orthorhombic CuGeO$_{3}$, at 600 K | r²SCAN+rVV10 | median v$_{g}$ (heat carriers, highest-κ direction): 3.1 km/s | median heat-carrier lifetime in the most thermally conductive direction: 1.9 ps
GaSiAsS in P3m1, at 300 K | r²SCAN+rVV10 | median group velocity of heat-carrying phonons along the direction of lowest thermal conductivity: 1.2 km/s | median phonon scattering time for heat-carrying modes in the direction of poorest heat conduction: 85 ps
MgTeO$_{4}$ in Cmmm, at 600 K | r²SCAN | median group velocity of heat-carrying phonons along the direction of lowest thermal conductivity: 2.3 km/s | median phonon scattering time for heat-carrying modes in the direction of poorest heat conduction: 6.4 ps
PbBi$_{4}$Te$_{7}$ in P$\bar{3}$m1, at 300 K | r²SCAN+rVV10 | median v$_{g}$ (heat carriers, highest-κ direction): 0.84 km/s | median heat-carrier lifetime in the most thermally conductive direction: 16 ps